First-principles data

| crystal | symmetry | case | method | result | experimental value |
|---|---|---|---|---|---|
| yttrium zinc fluoride Y2ZnF8 | P21/c, monoclinic | - | r²SCAN | mean atomic volume 12.3 Å³/atom | - |
| Ta-W compound TaW7 | P4/mmm, tetragonal | (112) face | r²SCAN | work function φ 4.80 eV | - |
| NbSiSb | P4/nmm, tetragonal | - | vdW-DF-cx | enthalpy of formation -0.49 eV/atom | - |
| barium beryllium oxide Ba3BeO4 | R-3c, rhombohedral | - | an optimally tuned hybrid (PBE-based, with a spin-orbit correction) | calculated E_g^dir − E_g (optimally tuned hybrid) 0.07 eV | - |
| ZnInS2Cl | I-4 | - | HSE06 | calculated minimum direct energy gap 3.02 eV; calculated E_g (with SOC) 2.99 eV; ρ 3.66 g/cm³; energy above the convex hull of competing phases 19 meV per atom | - |
| MgSc4Al6O16 | C2/m | - | PBE0 | calculated VBM–CBM gap 6.89 eV | - |
| W-Ni-Pt compound W2NiPt3 | Pmma, orthorhombic | - | r²SCAN | mean atomic volume 14.5 Å³/atom | - |
| palladium aluminum telluride Pd5AlTe2 | I4/mmm, tetragonal | - | r²SCAN | enthalpy of formation -0.53 eV/atom | - |
| Mg2As2O7 | P21/c | - | HSE06 | calculated minimum direct energy gap 5.41 eV; calculated E_g (with SOC) 5.38 eV | - |
| aluminum telluride AlTe | C2/m, monoclinic | - | r²SCAN+rVV10 | mean atomic volume 31.6 Å³/atom | - |
| bismuth molybdenum oxide Bi2Mo5O18 | C2, monoclinic | (201) face | HSE06, as a correction to r²SCAN+rVV10 | HSE06-calculated ionization energy (IE) 8.61 eV; E_vac − E_CBM (HSE06, most stable face) 5.25 eV | - |
| chromium boride CrB2 | R-3m, rhombohedral | (02-21) face | r²SCAN | work function φ 4.38 eV | CrB2 (P6/mmm): work function 3.2 eV (298 K) |
| Be2AlSbTe2 | P63mc, hexagonal | - | r²SCAN+rVV10 | mean atomic volume 24.7 Å³/atom | - |
| rubidium potassium molybdenum oxide RbK6Mo3O13 | P-1, triclinic | - | r²SCAN+U | calculated minimum direct energy gap 1.96 eV | - |
| potassium magnesium selenide K2MgSe2 | Ibam, orthorhombic | - | HSE06 | calculated VBM–CBM gap 3.41 eV | - |
| FeSi22O44(PO4) | P1, triclinic | - | PBE0 | enthalpy of formation -2.84 eV/atom | - |
| Li-Mg-Al compound LiMgAl | Fddd, orthorhombic | - | r²SCAN | mean atomic volume 20.6 Å³/atom | - |
| Sr11Mg24Sb24 | R-3 | - | r²SCAN | shear modulus G 23 GPa; modulus of elasticity in tension 59 GPa | - |
| potassium zinc sulfide K2ZnS2 | Ibam, orthorhombic | - | HSE06 | net spin moment 0.00 μB per atom | - |
| rhodium bismuth antimonide RhBiSb | P21/c, monoclinic | - | HSE06 | calculated VBM–CBM gap 0.00 eV | - |
| Pd7RhS8 | P-4 | - | r²SCAN | net spin moment 0.00 μB per atom | - |
| Cd2Au2O7 | Fd-3m | - | r²SCAN | shear modulus G 71 GPa; modulus of elasticity in tension 187 GPa | - |
| ZnSe2O5 | Pbcn | temperature: 300, carriers: holes, doping: 19 | AMSET in r²SCAN with spin-orbit coupling | AMSET-calculated hole mobility μ_h at room temperature 7 cm²/(V s); thermoelectric power from AMSET for 10¹⁹ holes/cm³ at room temperature 328 μV K⁻¹; peak thermoelectric power factor (PF) for holes calculated with AMSET at room temperature 6.2 μW/(cm K²) | - |
| lutetium zirconium arsenide LuZr2As3 | P63/mmc, hexagonal | - | r²SCAN | bulk modulus 110 GPa | - |